compound  symmetry  case  theory  remark  result
CoCl2  -  Li_Co in a sheet, dopant: Li, 14.3%  HSE03  -  calculated energy gap between occupied and unoccupied states 0.148 eV; total spin magnetic moment of the cell 19 μ_B; largest local magnetic moment (spin contribution) 2.720 μ_B
TeSe  No. 154  I_Se, 1-in-12 doping, with +1.6% equibiaxial strain parallel to (0001)  PBE+D3(BJ)  -  calculated energy gap between occupied and unoccupied states 0.000 eV
ordered Sb2S0.5Te2.5  No. 1  -  r²SCAN+D4  -  calculated energy gap between occupied and unoccupied states 0.152 eV
GeC7  P-43m  neutral H interstitial, 64-atom cell  HSE06@PBE  -  calculated energy gap between occupied and unoccupied states 1.636 eV; total spin magnetic moment of the cell 1 μ_B; largest local magnetic moment (spin contribution) 0.233 μ_B
ordered W0.25Mo0.75Se2  No. 187  neutral Se_Mo (site 2 of 2), calculated in a cell of 36 atoms  PBE+D3(BJ)  -  calculated energy gap between occupied and unoccupied states 0.000 eV
La2Y2Lu2O9  P3m1  neutral Cu interstitial, 45-atom cell  DFT (PBEsol)  -  calculated energy gap between occupied and unoccupied states 0.000 eV
BeCdHgSe3  No. 156  Ga_Be, 1/4 substitution  r2SCAN meta-GGA  doubtful: the moment doesn't fit the electron count, so bands are partly filled on this k-mesh  calculated energy gap between occupied and unoccupied states 0.000 eV
VF4  -  O substituting for F (1-fold site) in a sheet, 12.5% O  HSE06 hybrid DFT  -  calculated energy gap between occupied and unoccupied states 3.003 eV; total spin magnetic moment of the cell 1 μ_B; largest local magnetic moment (spin contribution) 0.974 μ_B
Sn2Si3Ge5  Cm  neutral Si vacancy (site 2 of 3), 30-atom cell  DFT-LDA  -  calculated energy gap between occupied and unoccupied states 0.000 eV
ZrSn2S5Se  P3m1  Bi substituting for Se, 1 in 4  PBE+D3(BJ)  -  calculated energy gap between occupied and unoccupied states 0.000 eV
NaHTeO4  No. 14  -  PBEsol+D3  -  calculated energy gap between occupied and unoccupied states 2.334 eV
ordered Si0.5Ge0.5  No. 51  Sb_Si, 1/16 substitution  GFN1-xTB (tight binding)  -  calculated energy gap between occupied and unoccupied states 0.000 eV
ordered GeS1.75Se0.25  No. 156  P_S (site 2 of 7), dopant: P, 3.57%  HSE06 hybrid DFT  doubtful: the step to a band edge, which was taken from another method's bands, may not hold here  calculated energy gap between occupied and unoccupied states 0.000 eV
YSc2N3  No. 164  C_N (site 3 of 3), dopant: C, 16.7%  HSE06 hybrid DFT  -  calculated energy gap between occupied and unoccupied states 0.000 eV
R8 Si  R-3  under -1% of biaxial strain in the (0001) plane  optB88-vdW  -  calculated energy gap between occupied and unoccupied states 0.000 eV
Cd3Se2Te  P63mc  -  DFT (PBEsol)  -  calculated energy gap between occupied and unoccupied states 0.123 eV